Calculated properties

| Compound | Space group | Case | Theory | Remark | Result |
|---|---|---|---|---|---|
| cleavage of the Al–O bond by NH3 in water for the Al(OH)2(H2O)-OAl(OH)2(H2O) cluster model of Al2O3 | - | 3 additional explicit water molecules, 1 M etchant, pathway in which the metal first binds the incoming group | ωB97M-V/SMD//B3LYP-D4 | this method missed its lab check; the metal has fewer neighbors than in many solids, so may react far more easily than its film; the metal may hold too few waters; ωB97M-V's barriers on metals are below measured ones; forms with a further bridge, which can be much lower, were left out | in vacuo electronic energy contribution to the free energy of activation at 25 °C 70.5 kJ mol⁻¹; solvation contribution to the Gibbs free energy of activation (implicit solvent, 25 °C) -23.1 kJ mol⁻¹; ZPE contribution to ΔG‡ at 25 °C -0.3 kJ mol⁻¹; thermal enthalpy part of the Gibbs energy barrier at 25 °C -2.9 kJ mol⁻¹; entropic contribution (−TΔS‡) to the Gibbs free energy of activation at 25 °C 5.7 kJ mol⁻¹ |
| surface reaction Al(CH3CH(CH2)CH3)2Cl(ads) → Al(CH3CH(CH2)CH3)Cl(ads) + CH3CH(CH2)CH3(ads) on IrAl(110) with mixed Al/Ir termination | - | - | RPBE//rev-vdW-DF2 | this method puts whole depositions too far uphill; an adsorbate has partly split | energy of reaction with all species adsorbed separately -0.77 eV |
| wurtzite CdSe | P6_3mc, No. 186 | point defect Al_Cd | r2SCAN+rVV10 with HSE06 band edges + a hydrogenic model with r2SCAN's band mass | spin-orbit coupling matters here, and is left out; this method missed its lab check | trap level E_t − E_v (+/0) 1.57 eV; trap depth E_c − E_t (+/0) 0.02 eV |
| cubic Rh | Fm-3m, No. 225 | free-standing 0.76 nm thick (100) film, 4 ML thick | RPBE on rescaled r2SCAN geometries | functionals differ widely on its moments | max. site magnetic moment 0.33 μ_B; lowest site magnetic moment (largest moment taken as positive) 0.09 μ_B; net total of the atom-resolved magnetic moments (4-atom cell) 0.84 μ_B |
| the gas-phase dissociative ionization e⁻ + C2HCl3 → CHClCCl + Cl⁺ + 2 e⁻ | - | parent molecule: trichloroethylene | PBE0-D3(BJ)//ωB97X-D3(BJ) | - | thermodynamic energy threshold E_thr at 0 K 16.75 eV |
| a shorted capacitor of polar (Pca21) ZrO2 (001) between W-ended WN(0001) electrodes | - | 8 cation planes thick, NiAs-type WN strained to fit the film, abrupt single-domain model, polarization counted from cubic fluorite, at the interface that the polarization points toward | r2SCAN+rVV10 | not checked against measurements; the electrode is strained by up to 6.8% | density of atomic contacts across the interface between film-side O and electrode-side W 7.5 per nm²; minimum distance between O in the film and W in the electrode 2.03 angstrom; average O–W contact length (O in the film, W in the electrode) 2.04 angstrom; density of atomic contacts across the interface between film-side Zr and electrode-side W 37.5 per nm²; minimum distance between Zr in the film and W in the electrode 2.90 angstrom; average Zr–W contact length (Zr in the film, W in the electrode) 3.43 angstrom |
| amorphous SiO2 with a surface OH density of 4.1 nm⁻² | - | band of the O-H stretch of hydrogen-bonded OH bonded to Si (the higher in wavenumber of 2 such; 2 modes per cell), 1.5 nm² surface cell | PBEsol | not checked against measurements; one small patch, and a learned potential made the glass; rough, from few k-points | infrared band strength per cell, summed over the two in-plane axes 1900 km/mol |
| reaction CpH* → (Cp)* + H* on Si-terminated tetragonal MoSi2(112) | - | - | harmonic transition-state theory on rev-vdW-DF2 | this method missed its lab check on barriers | log10 k_fwd (s⁻¹) at 200 °C 2.4; log10 k_fwd (s⁻¹) at 300 °C 4.3; log10 k_fwd (s⁻¹) at 400 °C 5.7; log10 of the fraction of gas-phase collisions with the surface that lead to reaction at 300 °C 0.0 |
| neutral Ge–O bond hydrolysis in GeCl3–OGeH3 (GeO2 cluster model) in water | - | model with 3 extra explicit waters, reacting associatively in pure water | r2SCAN-D4/SMD//B3LYP-D4 | this method missed its lab check; the change with temperature is unreliable; the vibrations don't confirm a saddle | log₁₀(k_TST/s⁻¹) per bond (pure H₂O, 80 °C) 6.0; log₁₀(k_TST/s⁻¹) per bond (pure H₂O, 160 °C) 5.6 |
| reaction cyclo[C(CH3)CH2CH2CHCH]* → MeCpH* + H* on Ir(211) | - | MeCpH: 1-methylcyclopentadiene | optB88-vdW//rev-vdW-DF2 | not checked against measurements | energy of reaction with all species adsorbed separately -0.73 eV |
| bare RuAl(110) surface | - | surface Ru atom (bonded to 6 Al and 4 Ru, and to N of the adsorbate; 0.2 Å above the adsorbate-free surface's top heavy atom) beside reacted SiMe3(NHSiMe3) (split into C5H16NSi2 (on Ru) and CH3 (on Ru)), surface concentration Γ = 1.00 nm⁻² | r2SCAN ΔSCF on r2SCAN+rVV10 geometries | its lab check passed, but had no case like this; its calibration, in a metal, may not carry over; other products may be lower | Fermi-referenced Ru 3d5/2 XPS binding energy calibrated to a single measured peak 278.91 eV |
| gaseous WCp(CO) | - | name: carbonyl(cyclopentadienyl)tungsten | ωB97X-D3(BJ) | a ground state's spin is unsure | shortest centre–ligand W–C bond distance 2.001 angstrom; longest centre–ligand distance r_max(W–C) 2.376 angstrom; C–W–Cp bond angle 180 ° |